Calculated properties

| formula | case | method | remark | ¹¹⁵In nuclear quadrupole coupling constant (C_Q) [MHz] |
|---|---|---|---|---|
| amorphous InGaZnO4 | In atom (bonded to 6 O; 2.61 Å from the defect) at interstitial H (charge +1; as a hydroxyl; nearest metals Zn at 2.3 Å, In at 2.5 Å, In at 2.6 Å, Ga at 2.8 Å and Zn at 3.0 Å) | HSE06 on r2SCAN geometries | such values missed their lab check, which had only other elements; a learned potential made the glass | 134 |